monoclinic F₆FrIr (C2/m) / r²SCAN shifted to the HSE06 gap / refractive index at long wavelengths 1.62 / electronic permittivity 2.64 / refractive index at 589 nm 1.40 / birefringence at long wavelengths 0.018 / birefringence at 589 nm 0.378 / onset of direct absorption at 1 per μm 1.99 eV
NiTiO3 (P1) / r²SCAN+U shifted to the HSE06 gap / refractive index at long wavelengths 2.26 / electronic permittivity 5.12 / refractive index at 589 nm 2.35 / birefringence at long wavelengths 0.094 / birefringence at 589 nm 0.103 / Abbe number 20
Rb2FeTe3O12 (R-3m) / r²SCAN shifted to the HSE06 gap / refractive index at long wavelengths 2.09 / electronic permittivity 4.36 / refractive index at 589 nm 2.24 / birefringence at long wavelengths 0.131 / birefringence at 589 nm 0.431 / onset of direct absorption at 1 per μm 1.51 eV
monoclinic Cu₂LaO₄ (C2/c) / r²SCAN shifted to the HSE06 gap / refractive index at long wavelengths 2.60 / electronic permittivity 6.74 / refractive index at 589 nm 3.49 / birefringence at long wavelengths 0.634 / birefringence at 589 nm 1.203 / onset of direct absorption at 1 per μm 1.87 eV
rhombohedral I₅Na₃Tl₂ (R3̄m) / r²SCAN shifted to the HSE06 gap + spin-orbit coupling / refractive index at long wavelengths 2.11 / electronic permittivity 4.46 / refractive index at 589 nm 2.23 / birefringence at long wavelengths 0.071 / birefringence at 589 nm 0.091 / Abbe number 12
triclinic I₄Pu (P1̄) / r²SCAN+rVV10 shifted to the HSE06 gap / refractive index at long wavelengths 3.29 / electronic permittivity 10.8 / refractive index at 589 nm 2.01 / birefringence at long wavelengths 0.583 / birefringence at 589 nm 0.284 / onset of direct absorption at 1 per μm 0.49 eV
C17H13BrClNO (P-1) / r²SCAN+rVV10 shifted to the HSE06 gap / refractive index at long wavelengths 1.89 / electronic permittivity 3.59 / refractive index at 589 nm 1.97 / birefringence at long wavelengths 0.380 / birefringence at 589 nm 0.449 / Abbe number 15
orthorhombic CoNi₂O₈V₂ (Cmce) / r²SCAN+U shifted to the HSE06 gap / refractive index at long wavelengths 2.26 / electronic permittivity 5.11 / refractive index at 589 nm 2.36 / birefringence at long wavelengths 0.047 / birefringence at 589 nm 0.048 / Abbe number 15
orthorhombic MgO₄S (Cmcm) / r²SCAN shifted to the HSE06 gap / refractive index at long wavelengths 1.60 / electronic permittivity 2.56 / refractive index at 589 nm 1.61 / birefringence at long wavelengths 0.019 / birefringence at 589 nm 0.019 / Abbe number 92; vs measured: refractive index 1.56 (orthorhombic, at 589 nm, single value)
trigonal Cs₃F₉NpRb₂ (P3̄m1) / r²SCAN shifted to the HSE06 gap / refractive index at long wavelengths 1.43 / electronic permittivity 2.06 / refractive index at 589 nm 1.44 / birefringence at long wavelengths 0.011 / birefringence at 589 nm 0.011 / Abbe number 83
tetragonal Rb₂S₄U (I4/mmm) / r²SCAN+rVV10 shifted to the HSE06 gap / refractive index at long wavelengths 2.57 / electronic permittivity 6.60 / refractive index at 589 nm 1.93 / birefringence at long wavelengths 0.238 / birefringence at 589 nm 1.438 / onset of direct absorption at 1 per μm 1.50 eV
triclinic C₂₄H₂₂O₁₂P₄Rb₂ (P1̄) / r²SCAN+rVV10 shifted to the HSE06 gap / refractive index at long wavelengths 1.80 / electronic permittivity 3.26 / refractive index at 589 nm 1.87 / birefringence at long wavelengths 0.359 / birefringence at 589 nm 0.456 / Abbe number 15